{"formula": "(11-23)-oriented hexagonal CrN2 surface", "sg": "P6_3/mmc, no. 194", "case": "spin-restricted", "xc": "r²SCAN", "surface energy [J/m²]": 2.9}
{"formula": "Zr3Zn11", "sg": "Immm", "case": "(121) surface", "xc": "r²SCAN", "surface energy [J/m²]": 1.6}
{"formula": "Mg3Al2Se6", "sg": "R3", "case": "(10-10) surface", "xc": "r²SCAN", "surface energy [J/m²]": 0.5}
{"formula": "(2 0 1)-oriented orthorhombic Y3HfN4 surface", "sg": "Cmmm, no. 65", "xc": "r²SCAN", "surface energy [J/m²]": 1.2}
{"formula": "V8MoCr2", "sg": "C2/m", "case": "(51-1) surface", "xc": "r²SCAN", "surface energy [J/m²]": 2.6}
{"formula": "(1 0 3)-oriented tetragonal Ti2NbPd surface", "sg": "P4/mmm, no. 123", "xc": "r²SCAN", "surface energy [J/m²]": 2.1}
{"formula": "(1 1 0)-oriented orthorhombic KGe2N3 surface", "sg": "Cmc2_1, no. 36", "xc": "r²SCAN+rVV10", "surface energy [J/m²]": 1.1}
{"formula": "(1 0 0)-oriented orthorhombic ordered Mg0.75Zn0.25S surface", "sg": "Pmn2_1, no. 31", "xc": "r²SCAN", "surface energy [J/m²]": 0.6}
{"formula": "(1 0 2)-oriented tetragonal ordered Ba0.5Ca0.5Te2 surface", "sg": "P4/nbm, no. 125", "xc": "r²SCAN+rVV10", "surface energy [J/m²]": 0.6}
{"formula": "(1 0 2)-oriented triclinic C11H15BF2 surface", "sg": "P-1, no. 2", "xc": "r²SCAN+rVV10", "surface energy [J/m²]": 0.1}
{"formula": "(2 2 1)-oriented cubic BaScO3 surface", "sg": "Pm-3m, no. 221", "xc": "r²SCAN", "surface energy [J/m²]": 0.9}
{"formula": "(11-20)-oriented rhombohedral Bi3InSe6 surface", "sg": "R3m, no. 160", "xc": "r²SCAN+rVV10", "surface energy [J/m²]": 0.6}